{"formula": "bare (110) surface of In0.5Ga0.5As", "case": "etch step (*AsH)(*Cl)GaCl2 → the surface without it + GaCl3(g) (GaCl3 leaving; once the site has reacted with 3 HCl), computational cell spanning 1.46 nm² in the surface plane", "xc": "r2SCAN+rVV10", "remark": "its k-points omit Γ, so the gap may be too wide; the alloy is an ordered stand-in", "highest occupied level of the slab (before the step, relative to vacuum) [eV]": -5.94, "lowest unoccupied level of the slab (before the step, relative to vacuum) [eV]": -4.26, "highest occupied level of the slab (after the step, with any gaseous product gone, relative to vacuum) [eV]": -5.13, "lowest unoccupied level of the slab (after the step, with any gaseous product gone, relative to vacuum) [eV]": -3.48}
{"formula": "H-terminated Si(110) (one H per surface Si atom)", "case": "etch step (*Si)(*SiH)Si(OH)2 + H2O(g) → (*SiH)Si(OH)3 + *SiH (H2O breaking the Si-Si back bond; once the site has reacted with 1 H2O), computational cell spanning 1.25 nm² in the surface plane", "xc": "r2SCAN+rVV10", "remark": "its k-points omit Γ, so the gap may be too wide", "highest occupied level of the slab (before the step, relative to vacuum) [eV]": -5.18, "lowest unoccupied level of the slab (before the step, relative to vacuum) [eV]": -3.14}
{"formula": "NH2/H-terminated AlN(10-10) (one NH2 per surface Al, one H per surface N)", "case": "reaction N-H* + Si2Cl6 → N-Si(SiCl3)Cl2* + HCl (first ligand exchange; SiCl3 = trichlorosilyl), calculated in a cell of 0.93 square nanometers", "xc": "r2SCAN+rVV10", "highest occupied level of the slab (before the step, relative to vacuum) [eV]": -5.28, "lowest unoccupied level of the slab (before the step, relative to vacuum) [eV]": -1.14, "highest occupied level of the slab (after the step, with any gaseous product gone, relative to vacuum) [eV]": -5.99, "lowest unoccupied level of the slab (after the step, with any gaseous product gone, relative to vacuum) [eV]": -1.89}
{"formula": "α-cristobalite SiO2(101) slab with 4.9 single Si–OH groups per square nanometer of surface", "case": "reaction Sn-O-H* + Zr(NMe2)4 → Sn-O-Zr(NMe2)3* + HNMe2 (next cycle's ligand exchange; following O-H* + SnCl4 → O-SnCl3* + HCl and then O-SnCl3* + H2O → O-SnCl2(OH)* + HCl and then O-SnCl2(OH)* + H2O → O-SnCl(OH)2* + HCl and then O-SnCl(OH)2* + H2O → O-Sn(OH)3* + HCl; the grafted Sn is bonded to one O and one OH of the surface), calculated in a cell of 1.63 square nanometers", "xc": "r2SCAN+rVV10", "remark": "the starting surface has a lower form", "highest occupied level of the slab (before the step, relative to vacuum) [eV]": -7.86, "lowest unoccupied level of the slab (before the step, relative to vacuum) [eV]": -2.91, "highest occupied level of the slab (after the step, with any gaseous product gone, relative to vacuum) [eV]": -5.43, "lowest unoccupied level of the slab (after the step, with any gaseous product gone, relative to vacuum) [eV]": -1.69}
{"formula": "−3.0% biaxially strained Si(001)-2×1 with H termination", "case": "neutral N atom on Si's site, calculated in a cell of 2.22 square nanometers", "xc": "r2SCAN+rVV10", "remark": "its k-points omit Γ, so the gap may be too wide", "highest occupied level of the slab (with N in the top atomic layer, without that site's H, relative to vacuum) [eV]": -4.89, "lowest unoccupied level of the slab (with N in the top atomic layer, without that site's H, relative to vacuum) [eV]": -3.76}
{"formula": "H-terminated Ge(111) (one H per surface Ge atom)", "case": "etch step (*Ge)3GeF + HF(g) + NH3(g) → (*Ge)2GeF2 + *GeH + NH3(g) (HF breaking the Ge-Ge back bond, with NH3 as the proton's relay), computational cell spanning 1.25 nm² in the surface plane", "xc": "r2SCAN+rVV10", "remark": "its k-points omit Γ, so the gap may be too wide", "highest occupied level of the slab (before the step, relative to vacuum) [eV]": -4.99, "lowest unoccupied level of the slab (before the step, relative to vacuum) [eV]": -3.50, "highest occupied level of the slab (after the step, with any gaseous product gone, relative to vacuum) [eV]": -5.20, "lowest unoccupied level of the slab (after the step, with any gaseous product gone, relative to vacuum) [eV]": -3.65}
{"formula": "α-Al2O3(0001) hydroxylated to 15.3 bridging OH/nm²", "case": "reaction O-H* + O-Al(OMe)2* → (O)2Al(OMe)* + MeOH (later ligand exchange; following O-H* + Al(OMe)3 → O-Al(OMe)2* + MeOH; the grafted Al is bonded to one O and two OH of the surface), calculated in a cell of 1.37 square nanometers", "xc": "r2SCAN+rVV10", "highest occupied level of the slab (after the step, with any gaseous product gone, relative to vacuum) [eV]": -5.80, "lowest unoccupied level of the slab (after the step, with any gaseous product gone, relative to vacuum) [eV]": -0.84, "change in the cell's outward dipole (after the step, with any gaseous product gone, from the surface before the step) [e Å]": 0.10}
{"formula": "amorphous Si3N4 with NH2 and NH surface densities of 4.3 and 4.3 nm⁻²", "case": "etch step (*N)2(*NH)Si(NH2) + HF(g) + H2O(g) → (*N)(*NH)SiF(NH2) + *NH + H2O(g) (HF breaking the Si-N back bond (to *N), with H2O as the proton's relay), Si center with Si-N distances of 1.71, 1.71, 1.81 and 1.85 Å before reaction, 1.81 Å bond cleaved, 1.16 nm² simulation cell", "xc": "r2SCAN+rVV10", "remark": "one patch of a glass that a learned potential made; one site of one small amorphous model; the surface is metastable, as it has a lower form", "highest occupied level of the slab (before the step, relative to vacuum) [eV]": -4.52, "lowest unoccupied level of the slab (before the step, relative to vacuum) [eV]": -0.78}
{"formula": "(2×1)-reconstructed diamond(100), dimer atoms each terminated by one H", "case": "etch step (*C)CH3 → *CH + CH2(g) (CH2 leaving; once the site has reacted with 2 H2), computational cell spanning 1.01 nm² in the surface plane", "xc": "r2SCAN+rVV10", "remark": "its k-points omit Γ, so the gap may be too wide", "highest occupied level of the slab (before the step, relative to vacuum) [eV]": -4.52, "lowest unoccupied level of the slab (before the step, relative to vacuum) [eV]": -0.30}
{"formula": "bare GaN(11-20)", "case": "reaction C3H8(g) → CH(CH3)2* + H* (dissociative adsorption; CH(CH3)2 goes to the Ga atom and H to the N atom) at two bonded surface atoms (bare Ga and bare N), calculated in a cell of 1.14 square nanometers", "xc": "r2SCAN+rVV10", "remark": "its k-points omit Γ, so the gap may be too wide", "highest occupied level of the slab (before the step, relative to vacuum) [eV]": -6.20, "lowest unoccupied level of the slab (before the step, relative to vacuum) [eV]": -3.12}
{"formula": "unpassivated β-Ga2O3 (010) surface", "case": "etch step *OH + *OH → *O + H2O(g) (H2O forming from OH and a neighbouring OH; once the site has reacted with 2 HCl), computational cell spanning 1.37 nm² in the surface plane", "xc": "r2SCAN+rVV10", "remark": "the initial surface may have a lower form; the surface is metastable, as it has a lower form", "highest occupied level of the slab (before the step, relative to vacuum) [eV]": -6.16, "lowest unoccupied level of the slab (before the step, relative to vacuum) [eV]": -4.30}